| Compound | System | Functional | Remark | Activation energy from the adsorbed state [eV] | Saddle-point energy relative to the separated-reactant asymptote [eV] | Reverse barrier height [eV] | Effective barrier (largest energy rise from an earlier to a later state along the pathway) [eV] |
|---|---|---|---|---|---|---|---|
| α-cristobalite SiO2(101) with 4.9 Cl per nm² | etch step (*O)2SiCl2 + HF(g) → (*O)SiCl2F + *OH (HF breaking the Si-O back bond; once the site has reacted with 1 HCl), 1.63 nm² cell | HSE06-D3(BJ)//r²SCAN+rVV10 with a ωB97M-V cluster correction | r2SCAN+rVV10 missed its lab check on barriers | 1.39 | 1.21 | 0.93 | 1.39 |